DFT results

Q: What does r2SCAN with half a core hole give for an O atom (neighbours In at 2.05 Å (which has 5 O), Zn at 2.06 Å (4 O), Zn at 2.06 Å (4 O), Zn at 2.09 Å (4 O)) in low-density amorphous InGaZnO4 (5.24 g/cm³) (sample 4, generated by quenching, no defect introduced, smeared by 1 eV, energy axis anchored to the peak position measured for ZnO) (remark: not checked against measurements; a learned potential made the glass)?
A: The peak cross-section of the O K-edge absorption (1st of 2 peaks) is 1.29 Mb and the peak cross-section of the O K-edge absorption (2nd of 2 peaks) is 0.45 Mb.

Task: estimate the LAK with a full core hole on r2SCAN geometries result for the mean spectrum of 8 random O atoms in amorphous Ga2O3 (sample 4, generated by quenching, no defect introduced, smeared by 1 eV, energy axis anchored to the peak position measured for ZnO) (remark: not checked against measurements; a learned potential made the glass).
Answer: peak cross-section of the O K-edge absorption (1st of 2 peaks) 1.22 Mb and peak cross-section of the O K-edge absorption (2nd of 2 peaks) 0.73 Mb

Q: What does LAK with a full core hole on r2SCAN geometries give for an O atom (neighbours Ga at 1.84 Å (which has 4 O), In at 2.14 Å (4 O), In at 2.26 Å (5 O)) in amorphous In-Ga-Zn oxide (In:Ga:Zn = 1:2:1) (defect-free, quenched sample 2, 1 eV broadening, energy scale calibrated to ZnO's measured peak) (remark: not checked against measurements; a learned potential made the glass)?
A: The peak cross-section of the O K-edge absorption (1st of 3 peaks) is 0.98 Mb, the peak cross-section of the O K-edge absorption (2nd of 3 peaks) is 1.02 Mb and the peak cross-section of the O K-edge absorption (3rd of 3 peaks) is 0.29 Mb.

Task: estimate the r2SCAN with a full core hole result for an O atom (of a hydroxyl; neighbours Zn at 1.92 Å (which has 4 O), In at 2.18 Å (5 O); H at 0.990 Å; 0.99 Å from the defect) at interstitial H (charge +1; as a hydroxyl; nearest metals Zn at 2.4 Å, In at 2.5 Å, Ga at 2.5 Å, Ga at 2.5 Å and Zn at 2.6 Å) in amorphous indium gallium zinc oxide with an atomic ratio of In:Ga:Zn = 2:1:2 (broadening of 1 eV, energy axis shifted so the ZnO peak matches experiment) (remark: not checked against measurements; a learned potential made the glass).
Answer: peak cross-section of the O K-edge absorption (the only peak) 1.54 Mb

Q: What does r2SCAN with half a core hole give for an O atom (neighbours Ga at 2.01 Å (which has 5 O), In at 2.07 Å (5 O), In at 2.08 Å (6 O), Zn at 2.18 Å (5 O)) in amorphous In-Ga-Zn oxide (In:Ga:Zn = 2:1:1) (defect-free, quenched sample 2, rearranged to a lower form, 1 eV broadening, energy scale calibrated to ZnO's measured peak) (remark: not checked against measurements; a learned potential made the glass)?
A: The peak cross-section of the O K-edge absorption (1st of 3 peaks) is 1.17 Mb, the peak cross-section of the O K-edge absorption (2nd of 3 peaks) is 0.90 Mb and the peak cross-section of the O K-edge absorption (3rd of 3 peaks) is 0.82 Mb.

Task: estimate the r2SCAN with a full core hole result for an O atom (neighbours In at 2.15 Å (which has 3 O), In at 2.17 Å (5 O), In at 2.19 Å (5 O), In at 2.37 Å (6 O); 2.45 Å from the defect) at an O vacancy (charge 0; the missing O was bonded to 3 In; nearest metals In at 1.5 Å, In at 1.9 Å, In at 2.6 Å, In at 3.0 Å and In at 3.5 Å) in amorphous In-Ga-Zn oxide (In:Ga:Zn = 10:1:1) (1 eV broadening, energy scale calibrated to ZnO's measured peak) (remark: not checked against measurements; a learned potential made the glass).
Answer: peak cross-section of the O K-edge absorption (1st of 3 peaks) 1.05 Mb, peak cross-section of the O K-edge absorption (2nd of 3 peaks) 0.65 Mb and peak cross-section of the O K-edge absorption (3rd of 3 peaks) 0.39 Mb

Task: estimate the LAK with a full core hole on r2SCAN geometries result for an O atom (neighbours Ga at 1.87 Å (which has 4 O), Zn at 1.92 Å (4 O), In at 2.10 Å (5 O), Zn at 2.31 Å (4 O)) in amorphous indium gallium zinc oxide with an atomic ratio of In:Ga:Zn = 3:1:1 (sample 3, generated by quenching, no defect introduced, smeared by 1 eV, energy axis anchored to the peak position measured for ZnO) (remark: not checked against measurements; a learned potential made the glass).
Answer: peak cross-section of the O K-edge absorption (1st of 3 peaks) 1.24 Mb, peak cross-section of the O K-edge absorption (2nd of 3 peaks) 0.89 Mb and peak cross-section of the O K-edge absorption (3rd of 3 peaks) 0.44 Mb

Q: What does r2SCAN with half a core hole give for an O atom (neighbours In at 2.09 Å (which has 5 O), In at 2.18 Å (6 O), In at 2.21 Å (5 O), Zn at 2.25 Å (4 O)) in amorphous indium gallium zinc oxide with an atomic ratio of In:Ga:Zn = 5:1:6 (defect-free quenched model 3 in its rearranged, lower-energy state, convolved with a 1 eV broadening function, energy axis calibrated on the observed ZnO peak) (remark: not checked against measurements; a learned potential made the glass)?
A: The peak cross-section of the O K-edge absorption (1st of 2 peaks) is 1.22 Mb and the peak cross-section of the O K-edge absorption (2nd of 2 peaks) is 0.82 Mb.

Q: What does LAK with a full core hole on r2SCAN geometries give for an O atom (neighbours Zn at 1.97 Å (which has 4 O), Zn at 1.99 Å (4 O), Zn at 2.01 Å (4 O), Zn at 2.03 Å (4 O)) in amorphous In-Ga-Zn oxide (In:Ga:Zn = 1:1:4) (defect-free, quenched sample 3, 1 eV broadening, energy scale calibrated to ZnO's measured peak) (remark: not checked against measurements; a learned potential made the glass)?
A: The peak cross-section of the O K-edge absorption (1st of 2 peaks) is 1.39 Mb and the peak cross-section of the O K-edge absorption (2nd of 2 peaks) is 0.46 Mb.

Task: estimate the r2SCAN with half a core hole result for an O atom (neighbours In at 2.00 Å (which has 4 O), In at 2.04 Å (5 O)) in amorphous In-Ga mixed oxide with a molar In-to-Ga ratio of 1:1 (sample 4, generated by quenching, no defect introduced, smeared by 1 eV, energy axis anchored to the peak position measured for ZnO) (remark: not checked against measurements; a learned potential made the glass).
Answer: peak cross-section of the O K-edge absorption (1st of 4 peaks) 0.91 Mb, peak cross-section of the O K-edge absorption (2nd of 4 peaks) 0.77 Mb, peak cross-section of the O K-edge absorption (3rd of 4 peaks) 0.77 Mb and peak cross-section of the O K-edge absorption (4th of 4 peaks) 0.58 Mb

Q: What does r2SCAN with half a core hole give for an O atom (neighbours In at 2.05 Å (which has 4 O), Zn at 2.12 Å (4 O), Zn at 2.14 Å (5 O), Zn at 2.19 Å (5 O); 2.74 Å from the defect) at an O vacancy (charge 0; the missing O was bonded to 1 In and 3 Zn; nearest metals In at 1.7 Å, Zn at 1.8 Å, Zn at 1.9 Å, Zn at 2.3 Å and Zn at 3.4 Å) in amorphous In-Zn oxide (In:Zn = 1:3) (1 eV broadening, energy scale calibrated to ZnO's measured peak) (remark: not checked against measurements; a learned potential made the glass)?
A: The peak cross-section of the O K-edge absorption (1st of 2 peaks) is 0.99 Mb and the peak cross-section of the O K-edge absorption (2nd of 2 peaks) is 0.93 Mb.

Q: What does r2SCAN with a full core hole give for an O atom (neighbours Zn at 2.02 Å (which has 4 O), In at 2.15 Å (5 O), In at 2.15 Å (6 O), In at 2.17 Å (5 O)) in amorphous indium gallium zinc oxide with an atomic ratio of In:Ga:Zn = 1:1:2 (sample 2, generated by quenching, no defect introduced, smeared by 1 eV, energy axis anchored to the peak position measured for ZnO) (remark: not checked against measurements; a learned potential made the glass)?
A: The peak cross-section of the O K-edge absorption (1st of 3 peaks) is 0.91 Mb, the peak cross-section of the O K-edge absorption (2nd of 3 peaks) is 0.87 Mb and the peak cross-section of the O K-edge absorption (3rd of 3 peaks) is 0.82 Mb.